CHCCH(CH)O adsorbed on the Ir(100) surface | r2SCAN+rVV10//rev-vdW-DF2 (remark: the same calculation in rev-vdW-DF2 missed its lab check) | ΔE_f (vs. CH4(g), H2O(g), H2(g)): 4.21 eV